First-principles data

According to r2SCAN+SOC, AlCo2FeC in P4/mmm has a magnetic moment of 0.79 μB/atom.
According to PBEsol, Cu3SrO4 in Cmmm (-1% uniaxial strain parallel to [010]) has a magnetic moment of 0.04 μB/atom.
At the LDA (VWN) level, Sn3CoFe2 in Cmmm (remark: doubtful: the result may owe much to the strain of another method's geometry) shows a magnetic moment of 0.55 μB/atom.
According to PBEsol, NaPVO4 in I-4 has a magnetic moment of 0.43 μB/atom.
According to PBEsol, NiCoRuW in Pmmm (+1% (001) biaxial strain) has a magnetic moment of 0.16 μB/atom.
At the r2SCAN+rVV10 level, MnNi5 in Cmmm (+3.38% shear strain between [100] and [010]) shows a magnetic moment of 1.17 μB/atom.
According to SCAN+rVV10, Cr2FeAl in Pmmm (+2.4% biaxial strain in the (001) plane) (remark: doubtful) has a magnetic moment of 0.37 μB/atom.
According to optB86b-vdW, Cu2RuAl3Co2 in I4mm has a magnetic moment of 0.21 μB/atom.
According to HSE06, Mn4Rh4Bi3Sb in P-43m has a magnetic moment of 1.38 μB/atom.
At the rev-vdW-DF2+U level, VFeF6 in R-3 (+2% biaxial strain in the (0001) plane) shows a magnetic moment of 0.38 μB/atom.
At the BEEF-vdW level, In2CoSc3 in P4/mmm shows a magnetic moment of 0.07 μB/atom.
At the r2SCAN level, GaNiCr4S8 in F-43m shows a magnetic moment of 0.93 μB/atom.
At the rVV10+SOC level, SnVS2Se2 in P-3m1 shows a magnetic moment of 0.17 μB/atom.
According to r2SCAN, Sm2Ag2ZnHgGa4 in C222 has a magnetic moment of 1.17 μB/atom.
According to r2SCAN, MnCuYGe2 in I-4m2 (+1.5% uniaxial strain parallel to [110]) has a magnetic moment of 0.75 μB/atom.
According to MGGAC, Co3Ta in Fmmm has a magnetic moment of 0.82 μB/atom.